Computed values

Compound  System  Functional  Remark  Result
amorphous Ga-Zn mixed oxide with a molar Ga-to-Zn ratio of 1:5  O atom (bonded to 4 Zn; 3.23 Å from the defect) at an O vacancy (charge +2; the missing O was bonded to 4 Zn; nearest metals Zn at 2.4 Å, Zn at 2.5 Å, Zn at 2.5 Å, Zn at 2.7 Å and Zn at 3.6 Å)  LAK on r2SCAN geometries  such values missed their lab check; a learned potential made the glass  NQCC C_Q for ¹⁷O 1.13 MHz
amorphous In-Ga-Zn-O (In:Ga:Zn = 1:2:1)  O atom (bonded to 2 Ga and 2 Zn; 2.49 Å from the defect) at an O vacancy holding one H (charge -1; as H on metal; the missing O was bonded to 1 In, 1 Ga and 1 Zn; nearest metals Ga at 1.7 Å, In at 2.1 Å, Zn at 2.5 Å, Ga at 2.9 Å and Ga at 3.1 Å)  HSE06 on r2SCAN geometries  such values missed their lab check; a learned potential made the glass; it may ionize in a larger cell; metals trap two of the electrons, and in HSE06 such forms are almost never as stable as charge +1  NQCC C_Q for ¹⁷O -2.76 MHz
amorphous In-Ga-Zn-O (In:Ga:Zn = 2:3:1)  O atom (bonded to 2 Ga and 2 Zn at 1.87 to 2.28 Å), melt-quench model no. 1, without defects  HSE06 on r2SCAN geometries  such values missed their lab check; a learned potential made the glass  NQCC C_Q for ¹⁷O 3.78 MHz
amorphous In-Ga-Zn oxide (In:Ga:Zn = 4:1:1)  O atom (bonded to 2 In, 1 Ga and 1 Zn; to 2 In and 1 Ga without the defect; 2.80 Å from the defect) at interstitial H (charge -1; as H on metal; nearest metals Zn at 1.8 Å, In at 1.8 Å, In at 2.8 Å, Ga at 2.9 Å and In at 3.0 Å)  HSE06 on r2SCAN geometries  such values missed their lab check; a learned potential made the glass; usually not the lowest form at this charge  NQCC C_Q for ¹⁷O -4.05 MHz
amorphous In-Ga-Zn-O (In:Ga:Zn = 2:2:1)  O atom (bonded to 1 In and 2 Zn; 1.82 Å from the defect) at interstitial H (charge -1; as a hydroxyl; nearest metals Zn at 2.5 Å, In at 2.6 Å, In at 2.6 Å, Zn at 2.9 Å and Ga at 3.0 Å)  LAK on r2SCAN geometries  such values missed their lab check; a learned potential made the glass; metals trap two of the electrons, and in HSE06 such forms are almost never as stable as charge +1; includes a lasting rearrangement of the glass  NQCC C_Q for ¹⁷O 4.03 MHz
amorphous In-Ga-Zn-O (In:Ga:Zn = 3:1:2)  O atom (bonded to 3 In and 1 Ga at 1.89 to 2.64 Å), melt-quench model no. 5, without defects  LAK on r2SCAN geometries  such values missed their lab check; a learned potential made the glass  NQCC C_Q for ¹⁷O 3.38 MHz
amorphous In-Zn mixed oxide with a molar In-to-Zn ratio of 1:1  O atom (bonded to 3 In and 1 Zn; 2.76 Å from the defect) at interstitial H (charge +1; as a hydroxyl; nearest metals In at 2.5 Å, In at 2.6 Å, In at 2.9 Å, In at 3.2 Å and Zn at 3.2 Å)  LAK on r2SCAN geometries  such values missed their lab check; a learned potential made the glass; includes a lasting rearrangement of the glass  NQCC C_Q for ¹⁷O 1.40 MHz
amorphous In2O3  O atom (bonded to 3 In; to 4 In without the defect; 3.86 Å from the defect) at interstitial H (charge -1; as a hydroxyl; nearest metals In at 2.6 Å, In at 2.7 Å, In at 2.8 Å, In at 2.8 Å and In at 3.1 Å)  LAK on r2SCAN geometries  such values missed their lab check; a learned potential made the glass; it may ionize in a larger cell; metals trap two of the electrons, and in HSE06 such forms are almost never as stable as charge +1; includes a lasting rearrangement of the glass  NQCC C_Q for ¹⁷O 4.59 MHz
amorphous In-Ga mixed oxide with a molar In-to-Ga ratio of 1:1  O atom (bonded to 1 In and 2 Ga; 3.64 Å from the defect) at an O vacancy holding one H (charge +1; as H on metal; the missing O was bonded to 4 In; nearest metals In at 2.2 Å, In at 2.3 Å, In at 2.4 Å, In at 2.5 Å and In at 3.7 Å)  HSE06 on r2SCAN geometries  such values missed their lab check; a learned potential made the glass  NQCC C_Q for ¹⁷O 4.71 MHz
InGaZnO4 (amorphous, low density, 4.75 g/cm³)  O atom (bonded to 1 Ga and 2 Zn; 3.79 Å from the defect) at interstitial H (charge +1; as a hydroxyl; nearest metals Zn at 2.4 Å, In at 2.5 Å, Zn at 2.8 Å, Zn at 2.9 Å and Ga at 3.2 Å)  HSE06 on r2SCAN geometries  such values missed their lab check; a learned potential made the glass; includes a lasting rearrangement of the glass; the sign means little, as η is near 1  NQCC C_Q for ¹⁷O 4.02 MHz
amorphous In-Ga-Zn oxide (In:Ga:Zn = 1:3:6)  O atom (bonded to 1 In and 3 Zn; 2.87 Å from the defect) at an O vacancy (charge 0; the missing O was bonded to 1 In and 2 Zn; nearest metals Zn at 1.6 Å, Zn at 1.7 Å, In at 1.9 Å, Zn at 3.0 Å and Zn at 3.0 Å)  HSE06 on r2SCAN geometries  such values missed their lab check; a learned potential made the glass  NQCC C_Q for ¹⁷O -3.08 MHz
amorphous In-Ga-Zn oxide (In:Ga:Zn = 2:1:2)  O atom (bonded to 2 In and 2 Zn; to 3 In and 1 Zn without the defect; 2.55 Å from the defect) at interstitial H (charge -1; as H on metal; nearest metals In at 1.8 Å, Zn at 1.8 Å, In at 3.0 Å, Zn at 3.1 Å and Zn at 3.2 Å)  DFT-r2SCAN  such values missed their lab check; a learned potential made the glass; usually not the lowest form at this charge  NQCC C_Q for ¹⁷O -4.20 MHz; EFG asymmetry parameter η 0.47
amorphous In-Ga-Zn oxide (In:Ga:Zn = 2:1:1)  O atom (bonded to 1 In, 1 Ga and 1 Zn; to 2 In, 1 Ga and 1 Zn without the defect; 2.66 Å from the defect) at an O vacancy (charge 0; the missing O was bonded to 1 In, 1 Ga and 1 Zn; nearest metals Ga at 1.4 Å, In at 1.8 Å, Zn at 2.0 Å, In at 3.6 Å and In at 3.8 Å)  LAK on r2SCAN geometries  such values missed their lab check; a learned potential made the glass  NQCC C_Q for ¹⁷O 4.20 MHz
amorphous In-Ga-Zn-O (In:Ga:Zn = 10:1:1)  O atom (bonded to 1 In and 2 Ga at 1.90 to 2.08 Å), melt-quench model no. 3, without defects  HSE06 on r2SCAN geometries  such values missed their lab check; a learned potential made the glass  NQCC C_Q for ¹⁷O 4.26 MHz
amorphous In-Ga-Zn-O (In:Ga:Zn = 1:1:2)  O atom (bonded to 2 In and 2 Zn at 1.93 to 2.21 Å), melt-quench model no. 6, without defects  r2SCAN with semicore states  such values missed their lab check; a learned potential made the glass  NQCC C_Q for ¹⁷O -2.35 MHz
amorphous In-Ga-Zn-O (In:Ga:Zn = 4:2:3)  O atom (bonded to 1 In, 1 Ga and 2 Zn; 2.83 Å from the defect) at an O vacancy (charge +2; the missing O was bonded to 4 In; nearest metals In at 2.3 Å, In at 2.3 Å, In at 2.6 Å, In at 2.6 Å and In at 3.3 Å)  HSE06 on r2SCAN geometries  such values missed their lab check; a learned potential made the glass  NQCC C_Q for ¹⁷O -3.46 MHz